Mg2Hg2Se3Te in Cm, #8 by GLLB-SC (remark: doubtful) → hole mass (harmonic mean over directions) 0.333 m_e
Ta2O5 in Pmm2, +3% uniaxial strain along [010] by optB88-vdW → hole mass (harmonic mean over directions) 1.794 m_e
ordered SnSe1.25S0.75 in Cm, #8, +0.5% uniaxial strain along [100] by r2SCAN+D3(BJ) (remark: doubtful) → hole mass (harmonic mean over directions) 0.741 m_e
WMo3S2Se6 in Cm, #8, -4.5% biaxial strain in the (100) plane, other dimensions held by r2SCAN+D3(BJ) (remark: doubtful) → hole mass (harmonic mean over directions) 1.371 m_e
La2YLuO6 in P3m1, #156, -2.25% biaxial strain in the (0001) plane by GGA-PBEsol (remark: doubtful) → hole mass (harmonic mean over directions) 1.099 m_e
MgGeSb2 in Pna21, +1% biaxial strain in the (001) plane, other dimensions held by GGA-PBEsol → hole mass (harmonic mean over directions) 0.084 m_e, energy relative to the unstrained cell 1.876 meV/atom, mean in-plane stress, positive in tension 0.980 GPa
Li2BiNbO6 in Fm-3m by GGA-PBEsol (remark: doubtful) → hole mass (harmonic mean over directions) 1.541 m_e
TiO2 in P6_422, #181, -3% biaxial strain in the (0001) plane by GFN1-xTB (tight binding) → hole mass (harmonic mean over directions) 2.666 m_e, energy relative to the unstrained cell 5.734 meV/atom, mean in-plane stress, positive in tension -1.802 GPa [measured: unstrained TiO2 (anatase, I41/amd): hole mass 0.8 m_e (298 K)]